GGA-PBEsol run on defect chalcopyrite CdAl2S4 (space group I-4), substitutional Si on the Al site (site 1 of 2), 25% Si finished: lattice constant a = 5.885 Å, lattice constant c = 9.104 Å, mean distance from the doped site to its 4 nearest neighbours = 2.143 Å, change in volume per atom = 1.576 %